First-principles data

| crystal | space group | system | theory | remark | result | observed |
|---|---|---|---|---|---|---|
| PbCdSn2Sb4 | I-4 | +1.6% biaxial strain in the (001) plane | r2SCAN | - | out-of-plane strain normal to (001) -2.575 % | - |
| monoclinic Ga2AlTe3 | C2/m | - | rVV10 | - | electron effective mass m* 0.21 m_e | - |
| trigonal NaLi2LaBi2 | P-3m1 | - | rSCAN | - | mean atomic volume 26 Å³/atom | - |
| orthorhombic Sr2PtO4 | Cmmm | keeping the Ca2PtO4 lattice | evGW0@r²SCAN | - | computed band gap 3.1 eV | - |
| CsHg2InSe4 | I222 | - | r²SCAN+rVV10 | doubtful | hole effective mass (harmonic mean over directions) 1.246 m_e | - |
| tetragonal Rb6Au4BrCl | I4/mmm | - | r2SCAN | - | electron effective mass m* 0.35 m_e | - |
| rhombohedral KHBr2 | R-3m | uniaxial [1-100] strain of -3.6%, laterally clamped | r2SCAN | without LO-TO splitting | top zone-centre optical mode 876 1/cm | - |
| cubic MoMn2Al | Fm-3m | - | r2SCAN | doubtful | density of states N(E) averaged over approximately EF ± 0.2 eV 0.422 states/eV per atom; average Fermi velocity 3.501 10⁵ m/s; near-EF spin polarization -10.69 %; maximum site-projected spin moment 3.458 μB | - |
| rhombohedral BaTiO3 | R3m | at 10 GPa | HSE06 | - | computed minimum vertical band gap 3.385 eV | BaTiO3 (tetragonal, P4mm) at ambient pressure: smallest direct gap 3.13 eV (single crystal, 298 K, from k^2 extrapolation, optical absorption edge) |
| Lu2TaNbSe8 | C2 | - | PET-OMAD-S (machine-learned potential) | without LO-TO splitting | top zone-centre optical mode 264 1/cm | - |
| MoV4 | I4/m | on the lattice of MoFe4 | PBEsol | - | density of states N(E) averaged over approximately EF ± 0.2 eV 1.166 states/eV per atom | - |
| monoclinic PdTeBr2 | P2_1/m | - | r²SCAN+rVV10 | doubtful: it includes the strain energy of another functional's geometry | ΔEf -0.6 eV atom⁻¹ | - |
| tetragonal CaTi2Ir2 | I4/mmm | - | r2SCAN | - | ρ(300 K) 36 μΩ-cm | - |
| trigonal NaLiNb2S4 | P-3m1 | - | LDA | - | ΔEf -1.5 eV atom⁻¹ | - |
| Pb2Hg2ZnS5 | I-4m2 | - | r2SCAN | - | ρ 6.228 g/cm3; ⟨dNN⟩ 2.591 angstrom; a-axis lattice constant 4.174 angstrom; lattice constant c 31.88 angstrom; average of the 4 shortest interatomic distances from the Pb site 2.825 angstrom | - |
| tetragonal In2SnS | I-42d | under biaxial strain of +1.5% in the (001) plane | LDA | - | computed band gap 0.0 eV | - |
| tetragonal Ga4AsBi3 | I-42m | - | LDA | without LO-TO splitting | top zone-centre optical mode 237 1/cm | - |
| orthorhombic Hf2NbAlC4 | Pmmm | - | PBEsol | - | bulk modulus K 244 GPa | - |
| TaFe3Ni2 | Fmm2 | - | PBEsol+SOC | - | density of states N(E) averaged over approximately EF ± 0.2 eV 0.873 states/eV per atom; maximum site-projected spin moment 2.564 μB; maximum on-site orbital magnetic moment (absolute value) 0.078 μB | - |
| rhombohedral Y3NO3 | R-3m | - | PBEsol | - | electron effective mass m* 0.55 m_e | - |
| tetragonal SnGeSi6 | P-42m | under biaxial strain of +1.2% in the (001) plane | PET-OMAD-S (machine-learned potential) | without LO-TO splitting | top zone-centre optical mode 459 1/cm | - |
| monoclinic PS2 | C2 | - | optB88-vdW | - | computed minimum vertical band gap 2.045 eV | - |
| cubic NiGaSn | F-43m | - | SevenNet-l3i5 (machine-learned potential) | - | ΔEf -0.3 eV atom⁻¹ | - |
| rhombohedral Al2O3 | R3m | - | DD-r²SCANH | - | computed band gap 8.0 eV | Al2O3 (α, R-3c): band gap 8.8 eV (300 K) |